DFT results

Cu substituting for La (CuLa) in hexagonal lanthanum(III) oxide in P$\bar{3}$m1 (charge -1, spin 1/2, about Cs symmetry, nucleus: La with 7 O at 2.35 to 2.77 Å, 3.31 Å from the atom with the most spin, mean of 2 alike) was studied in PBEsol on HSE06 geometries, where its Voronoi spin population of the atom equals 0.000 electrons.
Within ωB97M-V/C-PCM//B3LYP-D4, the HO$_{2}$⁻-mediated cleavage of the Si-N bond of the silicon nitride cluster model Si(NHSiH$_{3}$)$_{2}$(OH)-NHSiH$_{3}$ in water, the O-O bond of HO$_{2}$⁻ staying intact (3 additional explicit H₂O, etchant at 1 mol L⁻¹, associative reaction path) (remark: this method missed its lab check; in ωB97M-V/SMD it lies below a neighboring minimum, so is no barrier from that side) is found to have a free energy of the third transition state (Si-N bond breaking) with respect to the isolated reactants at 25 °C of 30.8 kJ mol⁻¹.
One impact of a neutral 25 eV Ar atom on NH$_{2}$/NH-bearing β-Si$_{3}$N$_{4}$(0001) (6.0 and 6.0 per nm² respectively) after 4.0 exchanges per nm² of NH$_{2}$ for Cl (incident along the normal, aimed at a point 0.1 Å from the highest Si atom, on a line that passes 0.53 Å from H 0.8 Å above the top and 0.93 Å from N at the top, slab at 0 K, at the moment of the greatest force on the projectile) was studied in PBEsol on r2SCAN geometries (remark: not checked against measurements; one trajectory, not a mean), where its potential energy relative to the slab at rest and the projectile at infinity equals 5.87 eV.
Within HISS, F substituting for O (FO) in ZrSiO$_{4}$ (zirconium orthosilicate) in I4$_{1}$/amd (spin state with total moment 1 μB for defect charge 0 and 0 μB for defect charge -1, metastable form of the defect at charge 0) (remark: one charge is never the lowest (negative U); this method missed its lab check) is found to have a (0/-1) charge transition level above the VBM of 5.46 eV and a (0/-1) charge transition level below the CBM of 1.96 eV.